Within HSE, the (11-20) surface of PbCdSSe (R3m) (t_film = 4.2 Å) is found to have a computed band gap of 2.51 eV.
Within LDA, the (11-20) surface of WC-type MoP (t_film = 8.0 Å) is found to have a density of states within about 0.2 eV of the Fermi level of 0.959 states/eV per atom.
Sc2Se2Te (R-3m) was studied in rVV10, where its computed band gap equals 0.98 eV.
Within r²SCAN, the (010) surface of ZrTa2C3 (Immm) (t_film = 4.6 Å) is found to have a density of states within about 0.2 eV of the Fermi level of 0.349 states/eV per atom.
The (001) surface of ZrTiO4 (P2/c) (5.2 Å film) was studied in LDA, where its ionization potential equals 6.53 eV.
Within GGA-PBEsol, the (001) surface of keatite (SiO2) (t_film = 4.6 Å) is found to have a mean distance to the nearest neighbour of 1.572 Å, a distance between the film's outermost nuclei of 4.170 Å and a shortest distance between two atoms of 1.529 Å.
Within r²SCAN, Ti-site Zr (ZrTi) in ordered Hf0.75Ti0.25N (Pm-3m) (sublattice concentration 1/4) (remark: doubtful: it includes the strain energy of another functional's geometry) is found to have a substitution energy of -0.09 eV.
Within GGA-PBE, FeRuZnGe (I4/mmm) is found to have a density of 9.219 g/cm³, a mean distance to the nearest neighbour of 2.530 Å, a lattice constant a of 4.262 Å, a lattice constant c of 11.70 Å, a mean distance from Ru to its 14 nearest neighbours of 2.773 Å and a mean distance from Fe to its 14 nearest neighbours of 2.744 Å.
A neutral vacant Zn site (VZn) (next to 2 Cd, 2 Li, 6 Pt and 2 Zn) in LiPt3CdZn3 (P-4m2) (simulation box of 32 atoms) was studied in WC, where its density of states within about 0.4 eV of the Fermi level equals 0.332 states/eV per atom.
Within revPBE, a neutral vacant Ge site (VGe) (site 5 of 7) in ordered Ge0.7Si0.3 (R3m) (40-atom cell, Ge-rich growth conditions) (remark: doubtful: it includes the strain energy of another functional's geometry) is found to have a defect formation energy of 1.84 eV.
Within GGA-PBEsol, Ag5PS4I2 (Amm2) is found to have a lattice constant a of 7.433 Å, a lattice constant b of 11.21 Å, a lattice constant c of 6.619 Å, a density of 5.736 g/cm³, a mean distance to the nearest neighbour of 2.365 Å and a mean distance from I to its 5 nearest neighbours of 2.954 Å.
Within rev-vdW-DF2, a two-dimensional structure of ordered CrCl1.5Br1.5 (R3) (layer number N = 1) (remark: doubtful) is found to have an electron affinity of 4.76 eV.